We ran HSE06@PBE on an aluminum atom occupying a cadmium lattice site (AlCd) in a sheet of CdI2 (under +2.25% of biaxial strain in its plane, 14.3% Al) and found that its theoretical widest gap near the Fermi level is 2.275 eV, its theoretical gap between filled and empty levels is 0.892 eV and its largest spin moment on one atom is 0.259 μB.